Computed values

When In3PSbAs (Pmm2) is calculated with SevenNet-l3i5 (machine-learned potential), the bulk elastic modulus is 45 GPa.
We ran MACE-MPA-0 (machine-learned potential) on HfTi2CN2 (Immm) and found that its bulk elastic modulus is 272 GPa.
When Ti3Nb2N5 (I4/mmm) is calculated with PET-OMAD-S (machine-learned potential), the bulk elastic modulus is 280 GPa.
We ran PBE on LiSc2Ga2 (P4/mbm) and found that its bulk elastic modulus is 61 GPa.
We ran MACE-MPA-0+D3(BJ) (machine-learned potential) on ZnCdMg2O4 (P3m1) and found that its bulk elastic modulus is 114 GPa.
When Ge3C5 (P-43m) is calculated with PBE, the bulk elastic modulus is 206 GPa.
We ran PBEsol on Zn5S4Se (R3m) and found that its bulk elastic modulus is 75 GPa.
Experiment gives AgInSe2 (I-42d) a bulk modulus of 42 GPa (chalcopyrite). We ran PET-OMAD-S (machine-learned potential) on chalcopyrite AgInSe2 (I-42d) and found that its bulk elastic modulus is 51 GPa.
When normal spinel magnesium orthostannate is calculated with MACE-MPA-0 (machine-learned potential), the bulk elastic modulus is 148 GPa.
When Ni2AlBi (Pmn21) is calculated with PET-OMat-S (machine-learned potential), the bulk elastic modulus is 108 GPa.
When In2CTe (R3m) is calculated with PET-OMat-S (machine-learned potential), the bulk elastic modulus is 44 GPa.
We ran PBEsol on NiZnRb2Cl6 (P-3m1) and found that its bulk elastic modulus is 19 GPa.
We ran MACE-MPA-0 (machine-learned potential) on Al2GaInO6 (Cm) and found that its bulk elastic modulus is 150 GPa.
We ran PBE on ZrCe3O8 (Pm-3m) and found that its bulk elastic modulus is 188 GPa.
When TlNa3Te3 (Pm-3m) is calculated with PBEsol, the bulk elastic modulus is 26 GPa.
When Ga5P2N2As (Cm) is calculated with PET-MAD-S 1.6 (machine-learned potential), the bulk elastic modulus is 103 GPa.
When Al3In2As5 (Imm2) is calculated with PBEsol, the bulk elastic modulus is 65 GPa.
When Ca3Sr5 (I4/mmm) is calculated with PBE, the bulk elastic modulus is 13 GPa.
We ran PET-OMat-S (machine-learned potential) on Sn3TiS4TeSe3 (R3m) and found that its bulk elastic modulus is 35 GPa.
We ran PBE on Na3KTe2 (P-4m2) and found that its bulk elastic modulus is 17 GPa.
When Si5Ge3 (P-43m) is calculated with revPBE, the bulk elastic modulus is 75 GPa.
We ran MACE-MPA-0 (machine-learned potential) on Zn4TeSe3 (P-43m) and found that its bulk elastic modulus is 53 GPa.
When InScO3 (R3c) is calculated with PBEsol, the bulk elastic modulus is 176 GPa.
We ran PET-OMat-S (machine-learned potential) on Co8As3P (Pm) and found that its bulk elastic modulus is 165 GPa.